DFT results

hafnium zirconium carbide HfZr2C3 (P-3m1), (10-10) slab, 8.5 Å film by TM → work function 3.6 eV
Co-Pd compound CoPd5 (Cmmm), (100) slab, 7.6 Å film by HSE03 → work function 4.9 eV
Ca-Y-Ag-Al compound CaYAgAl (F-43m), (110) slab, 5.1 Å film by DFT-HSE06 → work function 3.2 eV
La-Ir-Ga compound La5IrGa2 (Pbam), (100) slab, 19.8 Å film by HSE12s → work function 2.5 eV
Ir-Pt-Pd compound IrPt4Pd3 (I4/mmm), (100) slab, 3.9 Å film by DFT (LDA) → work function 5.7 eV
Cr-Ru-Zn compound CrRu2Zn (P4/mmm), (110) slab, 4.1 Å film by DFT-HSE06 → work function 4.7 eV
platinum tin vanadium selenide PtSn2V2Se10 (Cm), 2D form, 1 layer by rVV10 (remark: not the ground state; doubtful) → work function 5.6 eV
iridium silicide Ir2Si (Fm-3m), (111) slab, 12.9 Å film by DFT-r2SCAN → work function 5.3 eV